Simulation summary

gas-phase dissociative ionization e⁻ + Zr(NMe2)3(O2CH) → Zr(NMe2)2(O2CH)⁺ + NMe2 + 2 e⁻; PBE0-D3(BJ)//ωB97X-D3(BJ) (remark: not checked against measurements); E_th (thermochemical, 0 K) 8.80 eV
gas-phase dissociative electron attachment e⁻ + AsCl2(hmds) → AsCl(hmds) + Cl⁻, hmds: bis(trimethylsilyl)amido; PBE0-D3(BJ)//ωB97X-D3(BJ) (remark: not checked against measurements); E_th (thermochemical, 0 K) -0.30 eV